* bare W(110), reaction Hf(NMe2)4 → C8H23HfN4* + H* (by C-H scission; Hf(NMe2)4 = tetrakis(dimethylamido)hafnium) at a full inhibitor layer of trimethoxy(phenyl)silane (bound by SiPh(OMe)3 → SiC9H13O3* + ½ H2; 1.3 per nm²), 1.48 nm² cell: r2SCAN+rVV10 Bader net atomic charge of the reacting W at the saddle point 0.23 e, Bader net atomic charge of the reacting C at the saddle point 0.25 e, Bader net atomic charge of the reacting H at the saddle point -0.18 e
* bare monoclinic WO3(001), etch step COF2(g) → COF (on 1 O) + F (on 1 W) (COF2 breaking its C-F bond), 1.08 nm² cell: r2SCAN+rVV10 QTAIM charge of the reacting W atom in the transition state 3.17 e, QTAIM charge of the reacting O atom in the transition state -1.09 e, QTAIM charge of the reacting C atom in the transition state 2.28 e, QTAIM charge of the reacting F atom in the transition state -0.62 e